Computed values

Task: estimate the r2SCAN+rVV10 result for HgNp2Br6 (space group P-31m).
Answer: absolute value of the spin moment μS at the Np site (SOC included) 3.60 μ_B

Task: estimate the r2SCAN+U result for manganotantalite (manganese(II) tantalate).
Answer: absolute value of the spin moment μS at the Mn site (SOC included) 4.12 μ_B

Task: estimate the r2SCAN result for Na2O5OsSr (space group Immm).
Answer: absolute value of the spin moment μS at the Os site (SOC included) 0.70 μ_B

Q: What does r2SCAN give for Au3Mn2Zn (space group Cmmm)?
A: The absolute value of the spin moment μS at the Mn site (SOC included) is 4.19 μ_B and the total ms (with SOC) is 4.46 μB per formula unit.